DFT results

bare molybdenum(110), reaction [C6H13S]* + MoO2Cl2 → Cl* + [C6H13S]MoO2Cl* at a full inhibitor layer of hexanethiol (bound by HexSH → C6H13S* + ½ H2; 5.9 per nm²), simulation cell cross-section 1.54 nm²
functional: r2SCAN+rVV10
remark: other bonds change too
TS bond length of the reacting Mo–S pair: 2.37 Å
shorter reacting Mo-Cl distance at the transition state: 2.49 Å
longer of the two Mo-Cl distances involved in the reaction at the transition state: 2.77 Å

bare TiN(100), reaction [C2H5S]* + Mo(CO)6 → [C2H5S]Mo(CO)5* + CO at a full inhibitor layer of ethanethiol (bound by EtSH → C2H5S* + ½ H2; 5.0 per nm²), 1.78 nm² cell
functional: r2SCAN+rVV10
remark: an unconfirmed saddle; other bonds change too
TS bond length of the reacting Mo–S pair: 3.04 Å
TS bond length of the reacting Mo–C pair: 2.71 Å

bare W(110), reaction [C8H17S]* + MoCl5 → Cl* + [C8H17S]MoCl4 at a full inhibitor layer of 1-octanethiol (bound by OctSH → C8H17S* + ½ H2; 6.1 per nm²), 1.48 nm² cell
functional: r2SCAN+rVV10
TS bond length of the reacting Mo–S pair: 2.40 Å
TS bond length of the reacting Mo–Cl pair: 2.77 Å
TS bond length of the reacting Cl–W pair: 2.41 Å
TS bond length of the reacting S–W pair: 3.11 Å

bare copper(100), reaction [C4H9S]* + MoCl5 → Cl* + [C4H9S]MoCl4 at a full inhibitor layer of butanethiol (bound by BuSH → C4H9S* + ½ H2; 5.9 per nm²), less one molecule per cell,, simulation cell cross-section 1.01 nm²
functional: r2SCAN+rVV10
remark: the reference layer relaxed to a lower form
TS bond length of the reacting Mo–S pair: 2.88 Å
TS bond length of the reacting Mo–Cl pair: 2.58 Å
TS bond length of the reacting Cl–Cu pair: 2.34 Å
TS bond length of the reacting S–Cu pair: 2.93 Å

hydroxylated hexagonal La2O3(0001), with 10.0 OH per nm², reaction [C4H9S]* + MoCl5 → Cl* + [C4H9S]MoCl4 at a full inhibitor layer of butanethiol (bound by BuSH + OH* → C4H9S* + H2O; 5.8 per nm²), 1.20 nm² cell
functional: r2SCAN+rVV10
remark: an unconfirmed saddle; the slab has a lower form; the surface has many forms, and lower ones may exist
TS bond length of the reacting Mo–S pair: 3.28 Å
TS bond length of the reacting Cl–La pair: 3.96 Å
TS bond length of the reacting Mo–Cl pair: 2.48 Å
TS bond length of the reacting S–La pair: 3.09 Å

amorphous Ta2O5 surface with an OH density of 4.7 nm⁻², reaction [C4H9S]* + MoCl5 → Cl* + [C4H9S]MoCl4 at a full inhibitor layer of butanethiol (bound by BuSH + OH* → C4H9S* + H2O; 3.1 per nm²), less one molecule per cell,, simulation cell cross-section 1.27 nm²
functional: r2SCAN+rVV10
remark: one patch of a glass that a learned potential made; the slab has a lower form
TS bond length of the reacting Mo–S pair: 2.41 Å
TS bond length of the reacting Cl–Ta pair: 2.40 Å
TS bond length of the reacting Mo–Cl pair: 3.23 Å
TS bond length of the reacting S–Ta pair: 2.73 Å